* PaKO3 [Fd-3m, #227]: DFT (r2SCAN) magnetic moment per atom 0.00 μ_B/atom